Calculated properties

Compound & Space group & Case & Method & Remark & Result \\
\hline
GaCuAg & Cc & - & HSE06 hybrid DFT & - & near-Fermi-level density of states (DOS, window half-width ≈ 0.2 eV) 0.250 states/eV per atom \\
Pt$_{3}$Ti$_{5}$ & Cmmm & - & optB88-vdW & - & near-Fermi-level density of states (DOS, window half-width ≈ 0.2 eV) 1.397 states/eV per atom \\
ZrFeRhGa & F-43m & at 9 GPa & DFT (PBEsol) & - & near-Fermi-level density of states (DOS, window half-width ≈ 0.2 eV) 0.143 states/eV per atom \\
Cr$_{7}$Nb & I4/mmm & - & HSE06 hybrid DFT & - & near-Fermi-level density of states (DOS, window half-width ≈ 0.2 eV) 0.447 states/eV per atom \\
half-Heusler BiPtEr & - & -2% equibiaxial strain in (001) & DFT (PBEsol) & doubtful & near-Fermi-level density of states (DOS, window half-width ≈ 0.2 eV) 2.731 states/eV per atom; energy difference ΔE with respect to the unstrained lattice 9.184 meV/atom \\
ordered Ga$_{2}$Se$_{0.5}$Te$_{2.5}$ & R-3m & cell parameters taken from Sb$_{4}$SeTe$_{5}$ & r²SCAN+SOC & - & near-Fermi-level density of states (DOS, window half-width ≈ 0.2 eV) 0.513 states/eV per atom \\
TiHfCN & I-4m2 & - & HSE06 hybrid DFT & - & near-Fermi-level density of states (DOS, window half-width ≈ 0.2 eV) 0.223 states/eV per atom \\
InLaY$_{2}$O & P4/mmm & cell parameters taken from Y$_{2}$ScInO & HSEsol & - & near-Fermi-level density of states (DOS, window half-width ≈ 0.2 eV) 0.398 states/eV per atom \\
Pt$_{3}$Ta$_{5}$ & Cmmm & - & DFT-LDA & - & near-Fermi-level density of states (DOS, window half-width ≈ 0.2 eV) 0.771 states/eV per atom \\
Ti$_{2}$NAs & P6$_{3}$/mmc & - & OFR2 & - & near-Fermi-level density of states (DOS, window half-width ≈ 0.2 eV) 0.347 states/eV per atom \\
A15 V3Ir & Pm-3n & +1.5% uniaxial strain along [001] & DFT (PBEsol) & - & near-Fermi-level density of states (DOS, window half-width ≈ 0.2 eV) 0.669 states/eV per atom; energy difference ΔE with respect to the unstrained lattice 3.760 meV/atom; axial stress under uniaxial loading (tensile positive) 5.969 GPa \\
MoNb$_{4}$ & I4/m & -0.5% equibiaxial strain in (001) & r2SCAN meta-GGA & - & near-Fermi-level density of states (DOS, window half-width ≈ 0.2 eV) 1.132 states/eV per atom; energy difference ΔE with respect to the unstrained lattice 0.679 meV/atom; average in-plane normal stress (+ tensile, − compressive) -1.146 GPa \\
Mg4AuIn & I422 & - & DFT (PBEsol) & - & near-Fermi-level density of states (DOS, window half-width ≈ 0.2 eV) 0.366 states/eV per atom; elastic modulus C$_{11}$ 58.37 GPa; elastic modulus C$_{12}$ 58.30 GPa; elastic modulus C$_{13}$ 45.03 GPa; elastic modulus C$_{33}$ 69.45 GPa; elastic modulus C$_{44}$ 13.18 GPa \\
L12 NiPt$_{3}$ & Pm-3m & - & optB88-vdW & - & near-Fermi-level density of states (DOS, window half-width ≈ 0.2 eV) 1.683 states/eV per atom; Fermi-surface average of v$_{F}$ 2.787 10⁵ m/s; highest spin magnetic moment among all atomic sites 0.722 Bohr magnetons \\
ZnIrLa & P-6m2 & - & DFT (PBEsol) & - & near-Fermi-level density of states (DOS, window half-width ≈ 0.2 eV) 0.462 states/eV per atom; Fermi-surface average of v$_{F}$ 4.219 10⁵ m/s; elastic modulus C$_{11}$ 144.3 GPa; elastic modulus C$_{12}$ 149.3 GPa; elastic modulus C$_{13}$ 67.21 GPa; elastic modulus C$_{33}$ 110.1 GPa \\
TiGeSi & Cmmm & - & rev-vdW-DF2 & - & near-Fermi-level density of states (DOS, window half-width ≈ 0.2 eV) 0.897 states/eV per atom \\
Ti2Se & P4/nmm & on the lattice of Zr2Se & optB88-vdW & - & near-Fermi-level density of states (DOS, window half-width ≈ 0.2 eV) 0.609 states/eV per atom \\
B2 RuV & - & uniaxial strain ∥ [111]: +3% & optB88-vdW & - & near-Fermi-level density of states (DOS, window half-width ≈ 0.2 eV) 1.783 states/eV per atom; Fermi-surface average of v$_{F}$ 2.859 10⁵ m/s; energy difference ΔE with respect to the unstrained lattice 9.017 meV/atom; axial stress under uniaxial loading (tensile positive) 6.581 GPa \\
IrPt & Pmma & on the lattice of CoPt & DFT (PBEsol) & - & near-Fermi-level density of states (DOS, window half-width ≈ 0.2 eV) 1.330 states/eV per atom \\
rhombohedral trinickel carbide & - & uniaxial strain ∥ [11-20]: +1% & HSEsol & - & near-Fermi-level density of states (DOS, window half-width ≈ 0.2 eV) 0.356 states/eV per atom; energy difference ΔE with respect to the unstrained lattice 0.378 meV/atom; axial stress under uniaxial loading (tensile positive) 1.505 GPa \\
HgIn$_{2}$LaSi & I4mm & - & HISS & - & near-Fermi-level density of states (DOS, window half-width ≈ 0.2 eV) 0.312 states/eV per atom \\
Ba2TiTaO6 & Fm-3m & - & r²SCAN+rVV10 & - & near-Fermi-level density of states (DOS, window half-width ≈ 0.2 eV) 0.229 states/eV per atom \\
Mg3Ga & Pm-3m & - & rMS-RPBEl & - & near-Fermi-level density of states (DOS, window half-width ≈ 0.2 eV) 0.390 states/eV per atom; Fermi-surface average of v$_{F}$ 10.40 10⁵ m/s \\
CdSbP & P3m1 & - & optB88-vdW & - & near-Fermi-level density of states (DOS, window half-width ≈ 0.2 eV) 0.374 states/eV per atom; G$_{Hill}$ 18.39 GPa; Hill Young's modulus E$_{H}$ 47.57 GPa; elastic modulus C$_{11}$ 73.97 GPa; elastic modulus C$_{12}$ 16.37 GPa; elastic modulus C$_{13}$ 27.63 GPa \\